Calculated properties

Ti3WC4 (titanium tungsten carbide) (R-3m) by r2SCAN+DMFT at 600 K with a fixed double counting, paramagnetic -> gap in the paramagnetic DMFT spectral function 0.0 eV, correlation-induced mass enhancement calculated with DMFT 1.04, DMFT electronic specific heat coefficient per formula unit 4.1 mJ/(mol K²), maximum DMFT instantaneous local moment √⟨m_z²⟩ 1.48 Bohr magnetons, largest long-lived local moment along one axis in paramagnetic DMFT 0.08 Bohr magnetons
KGe3As3 (Pnma) by r2SCAN+rVV10 -> theoretical band gap 0.9 eV
LuInO3 (lutetium indium oxide) (Ibca), (111) surface by r²SCAN -> ionization energy 6.1 eV
β-LiAlO2 by G0W0 with the Bethe-Salpeter equation (from r2SCAN) -> energy of the lowest-lying direct excitonic state at the G₀W₀+BSE level 7.86 eV, theoretical binding energy of the exciton associated with the optical gap 0.94 eV
AlTiN2 (aluminum titanium nitride) (R-3m) by PBEsol+DMFT at 600 K -> magnetic-ion share of the DMFT DOS at the gap edge where that share is smaller (0 if gapless or if a wide band sets the gap) 0.00 %
Gd2Fe2I (P63/mmc) by GGA-PBEsol (remark: the magnetic order is undecided) -> largest atomic magnetic moment 7.03 Bohr magnetons, saturation magnetic polarisation J_s 1.29 T, unsigned degree of spin polarisation at E_F 12 %, energy advantage of parallel spin alignment over the best alternative arrangement -35 meV per magnetic atom
YMgCu4 (F-43m) by r²SCAN -> compression modulus 103 GPa
In4SnO7 (Pmn21) by r²SCAN -> volume 18 Å3/atom